DD-PBE0 on HSE06 geometries run on 4H-CSi (P6_3mc), defect pair of carbon on the silicon site and phosphorus incorporated on the silicon sublattice (C_Si–P_Si), 4H polytype, charge 0, spin 1/2, on the quasi-cubic site of Si and the quasi-cubic site of Si, about C1 symmetry (remark: this charge is never the stable one) finished: net spin on all the C atoms = 0.73 electrons, net spin on all the P atoms = 0.01 electrons, net spin on all the Si atoms = 0.27 electrons